TaN (WC-type), (10-12) twin boundary, Al on Ta site, one solute atom per 0.69 nm²
functional: PBEsol
remark: not checked against measurements
impurity segregation energy at the most favourable site with respect to a substitutional lattice site in bulk TaN (negative = exothermic): -1.04 eV